DFT results

Sn2Fe4NbHf [P4/mmm]
functional: r2SCAN meta-GGA
V/N: 15.2 Å³/atom

Ni3FeGe4 [Pm]
functional: DFT (PBEsol)
modulus of rigidity (G): 70 GPa
tensile modulus: 183 GPa

Zn4Mn4Ba3As4Te5 [P-4m2]
functional: r2SCAN meta-GGA
bulk modulus K: 48 GPa

NiBe2 [P-3m1]
functional: r2SCAN meta-GGA
V/N: 8.5 Å³/atom

Al3CoO6 [R32], no spin
functional: r2SCAN meta-GGA
modulus of rigidity (G): 166 GPa
tensile modulus: 411 GPa

Fe2PbO4 [P1]
functional: HSE06 hybrid DFT
theoretical E_gap: 4.14 eV

CaNaSb [Pnma]
functional: HSE06 hybrid DFT
theoretical E_gap: 1.73 eV

NbSnF6 [C2/m]
functional: r2SCAN+rVV10
ρ_calc: 5.28 g cm⁻³
energy above the convex hull of competing phases: 20 meV per atom
cohesive energy E_c: 4.92 eV per atom